| compound | space group | case | theory | remark | A_iso(⁸⁹Y) [MHz] | ⁸⁹Y dipolar hyperfine coupling constant T (A∥ = A_iso + 2T) [MHz] |
|---|---|---|---|---|---|---|
| wurtzite AlN | #186 | defect pair of Ti incorporated on the Al sublattice and Y incorporated on the Al sublattice (TiAl–YAl), charge -1, spin 1, about Cs symmetry, nucleus: Y with 5 N at 2.12 to 2.80 Å, part of the defect, 3.11 Å from the atom with the most spin | DD-PBE0 on HSE06 geometries | hardly checked against measurements for such a metal; the isotropic part lacks core polarization | 1.32 | -0.44 |
| cubic O3Y2 | - | defect pair of F incorporated on the O sublattice and N incorporated on the O sublattice (FO–NO), charge -1, spin 1/2, about C1 symmetry, nucleus: Y with 5 O at 2.22 to 2.35 Å and 1 F at 2.43 Å, 4.02 Å from the atom with the most spin | DD-PBE0 on HSE06 geometries | hardly checked against measurements for such a metal; this charge is never the stable one; the orbital term is left out, and may be large; the isotropic part lacks core polarization | -32.7 | -3.50 |